First-principles data

Q: What does r²SCAN give for interstitial F at the metastable form of the coincidence interface of Si-terminated NiSi2(111) with N-terminated TiN(111) (site of lowest segregation energy, one solute atom per 0.88 nm², near-coincidence match of 7:12 surface cells, in-plane rotation 10.9°, misfit accommodated by straining TiN -2.8% and -2.8%) (remark: an idealized interface, with no sites tried inside the TiN; the clean interface may be only metastable)?
A: The distance between the fluorine solute and its closest silicon neighbor is 1.65 Å, the distance between the fluorine solute and its closest nickel neighbor is 1.98 Å, the q_Bader of the F solute is -0.89 e and the atomic volume of the F solute (Voronoi) is 12.4 Å³.